Crystal  Symmetry  System  Theory  Remark  Result
a-InGaZnO (In:Ga:Zn = 2:1:2)  -  Ga atom (bonded to 4 O; 3.27 Å from the defect) at interstitial H (charge -1; as a hydroxyl; nearest metals Ga at 2.3 Å, In at 2.4 Å, In at 2.6 Å, Zn at 2.7 Å and In at 2.9 Å)  LAK on r2SCAN geometries  such values missed their lab check; a learned potential made the glass; metals trap two of the electrons, and in HSE06 such forms are almost never as stable as charge +1; the sign means little, as η is near 1  ⁷¹Ga quadrupolar coupling constant C_Q -24.9 MHz
an antiparallel bilayer of ZrSe2 in AbC AcB stacking  -  at -4% biaxial strain, sites lettered from the bottom, anions in capitals  rev-vdW-DF2  not checked against measurements; rough, as the gap is nearly or fully closed  valence-band maximum (VBM) vs. vacuum above the slab -5.287 eV; E_CBM w.r.t. the vacuum above the top surface -5.482 eV
(Mg, Ta)-codoped w-AlN with Mg on 16.7% and Ta on 8.33% of cation sites  -  (0001) film at +2% biaxial strain, one quasi-random Al36Mg8Ta4N48 cell, uniform polarization reversal through the layered hexagonal structure  HSE06 on r2SCAN+rVV10 geometries  -  computed VBM–CBM gap (at the transition state) 1.6 eV
Na–P pair (neutral atoms, isolated)  -  lowest electronic state found  scalar-relativistic r2SCAN  -  HOMO energy at 2.4 Å -3.84 eV
zincblende GaAs  -  V_As-Si_Ga complex, net spin 0 μB at charge 0 and 1 μB at charge -1  HSE06  the same atoms are lower as another defect  ε(1-/0) − Ev 1.13 eV; Ec − ε(1-/0) 0.22 eV
Li–Ru pair (neutral atoms, isolated)  -  lowest electronic state found, spin-unrestricted  scalar-relativistic r2SCAN  -  net number of unpaired electrons at 0.1 Å 1; net number of unpaired electrons at 0.125 Å 1; net number of unpaired electrons at 0.15 Å 1; net number of unpaired electrons at 0.2 Å 1; net number of unpaired electrons at 0.25 Å 1; net number of unpaired electrons at 0.3 Å 1
polar orthorhombic (Pca21) Hf0.5Zr0.5O2 with Ce on 25% of the cation sites  -  stress-free, one quasi-random Hf12Zr12Ce8O64 cell  HSE06 on r2SCAN+rVV10 geometries  not checked against measurements  computed VBM–CBM gap (counting any defect levels) 3.8 eV
bare Mo(110) surface  -  ordered monolayer of the carboxylic acid C9H18O2 (R-COOH → RCOO* + ½ H2, R = octyl), 4.77 molecules per nm², 1 per cell  r2SCAN+rVV10 on rev-vdW-DF2 geometries  this kind of calculation missed its lab check; such changes were mostly too negative; a carboxylate has bent over, and binds through its carbon too  coating-induced work function change -0.94 eV
ScPtP  Pnma  r2SCAN structure, axes b < a < c  r²SCAN  its Fermi surface is small, so slight doping could change this greatly  Fermi velocity averaged over the Fermi surface 3.95 ×10⁵ m/s
loss of F⁻ from SnHF on gas-phase electron attachment to leave neutral SnH  -  -  PBE0-D3(BJ)//ωB97X-D3(BJ)  not checked against measurements  reaction threshold energy from thermochemistry at 0 K 1.58 eV
amorphous gallium-zinc oxide (1:2 Ga:Zn)  -  O atom (bonded to 4 Zn; 3.41 Å from the defect) at an O vacancy (charge 0; the missing O was bonded to 1 Ga and 3 Zn; nearest metals Zn at 1.5 Å, Ga at 1.7 Å, Zn at 2.0 Å, Zn at 3.1 Å and Zn at 3.2 Å)  r²SCAN  such values missed their lab check; a learned potential made the glass  ¹⁷O NMR quadrupolar coupling parameter C_Q 2.91 MHz; electric field gradient asymmetry parameter 0.56
tetragonal P42/nmc Hf0.5Zr0.5O2 with Gd and Ta substituting 6.25% and 6.25% of the cations, respectively  -  stress-free, one quasi-random Hf14Zr14Gd2Ta2O64 cell  r2SCAN+rVV10  -  crystal density 8.448 g/cc; ω_eff of the polar phonons 190 1/cm
gas-phase oxidative addition Rh(C2H4)Cp + H2O → RhH(C2H4)Cp(OH)  -  -  r2SCAN-D4//ωB97X-D3(BJ)  the same calculation in ωB97M-V missed its lab check on transition metals' reaction enthalpies  298 K reaction enthalpy -46.9 kJ/mol
gaseous NbFCl4⁻  -  doublet, anion of: tetrachlorofluoroniobium  ωB97X-D3(BJ)  -  lowest Hirshfeld spin population on a single Cl atom 0.04; highest chlorine atomic spin population (Hirshfeld) 0.06
amorphous In-Ga-Zn oxide (In:Ga:Zn = 1:1:4)  -  O atom (bonded to 1 Ga and 2 Zn; 3.33 Å from the defect) at interstitial H (charge -1; as H on metal; nearest metals In at 1.8 Å, Ga at 2.4 Å, Zn at 2.6 Å, Zn at 2.7 Å and Ga at 3.3 Å)  LAK on r2SCAN geometries  such values missed their lab check; a learned potential made the glass; usually not the lowest form at this charge  ¹⁷O NMR quadrupolar coupling parameter C_Q 4.98 MHz
gaseous YCp2(NHMe)  -  -  PBE0-D3(BJ)  -  dipole moment of the molecule, μ 0.49 D; HOMO energy level -5.86 eV; computed HOMO–LUMO gap 4.74 eV; zero-point vibrational energy 579.0 kJ/mol; standard entropy S° at 298 K 486 J/(mol K); harmonic IR peak position of the most intense band 790 1/cm